Calculated properties

Crystal & Space group & Method & Frequency of the lowest Γ-point optical mode (negative values denote imaginary frequencies) [1/cm] & ε∞ (isotropic average) \\
\hline
barium peroxide (BaO2) & Cmcm & DFT-PBEsol & 91.45 & 3.148 \\